First-principles data

compound & case & theory & remark & O–N bond length [Å] & wavenumber of the highest harmonic normal mode of the defect in a frozen host [cm^-1] & Bader charge of that O [e] & Bader charge of that N [e] \\
\hline
N dopant at the O site of amorphous In-Ga-O with cation ratio In:Ga = 1:5 & charge +1, as N bonded to an O, with O bonded to Ga at 1.99 Å, Ga at 2.19 Å, In at 2.37 Å, and N bonded to Ga at 1.91 Å, Ga at 1.91 Å & r²SCAN & a learned potential made the glass & 1.550 & 730 & -0.92 & -0.91 \\
N dopant at the O site of amorphous Ga-Zn-O with cation ratio Ga:Zn = 1:2 & charge +1, as N bonded to an O, with O bonded to Ga at 1.92 Å, Ga at 1.99 Å, and N bonded to Ga at 1.93 Å, Zn at 2.04 Å, Ga at 2.11 Å & r²SCAN & a learned potential made the glass & 1.542 & 750 & -0.93 & -0.89 \\